First-principles data

compound; system; method; remark; result
an N dangling bond (backed by three Ga) near the interface of Al2O3 on GaN(0001); 1.1 Å into the GaN from interface 2, the N face, (000-1), of GaN against Al2O3, total charge 0, reaction: N-H + H′2 → N-H′ + HH′; RPBE + transition-state theory with a kT/h prefactor; "one path at one site in one model; not checked against measurements"; "order of magnitude, log10(k/s⁻¹), of the forward rate with zero-point vibrational energy correction at 125 °C -8.5; order of magnitude, log10(k/s⁻¹), of the forward rate with zero-point vibrational energy correction at 400 °C 0.5; log10(k_rev/s⁻¹) with zero-point energy correction at 125 °C -8.5; log10(k_rev/s⁻¹) with zero-point energy correction at 400 °C 0.5"
the reaction TiCl2* → TiCl* + Cl* on N/Ti-terminated TiN(100); -; r²SCAN+rVV10//rev-vdW-DF2; "the same calculation in rev-vdW-DF2 missed its lab check; the saddle has no imaginary mode on a rigid slab"; barrier height from the adsorbed reactant to the transition state 1.62 eV